We ran r2SCAN+U on Ga2 Ni1 O6 Te1 (C2/c, #15) and found that its nearest neighbours (Ga–O) is 1.82 Å, its nearest neighbours (Te–O) is 2.00 Å and its nearest neighbours (Ni–O) is 2.03 Å.